triclinic Bi2 Hg1 Sn2 (P-1, No. 2) by SCAN+rVV10 => DOS near EF (about ±0.2 eV) 0.451 states/eV per atom